First-principles data

[r2SCAN] Si-for-Ni substitution at the Σ11 (113)[1-10] symmetric tilt grain boundary in cubic fluorite-type NiSi2, boundary-plane supercell of 0.72 nm² containing one antisite atom (remark: not checked against measurements): impurity segregation energy at the most favourable site with respect to a substitutional lattice site in bulk NiSi2 (negative = exothermic) = -0.61 eV